Computed values

DFT-HSE06 predicts that AgTeCl5F in I4mm, No. 107 (remark: doubtful: it includes the strain energy of another functional's geometry) has a mixing energy relative to AgTeF6 and AgTeCl6 in the Fm-3m structure of 1.638 meV per atom.

r2SCAN-L predicts that AgTeCl2F4 in I4/mmm (remark: doubtful: it includes the strain energy of another functional's geometry) has a mixing energy relative to AgTeF6 and AgTeCl6 in the Fm-3m structure of -11.51 meV per atom.

PET-MAD-S 1.6 (machine-learned potential) predicts that AgTeCl3F3 in Fmm2, No. 42 (remark: doubtful: the cell and its end members may not have kept one structure) has a mixing energy relative to AgTeF6 and AgTeCl6 in the Fm-3m structure of 0.035 meV per atom.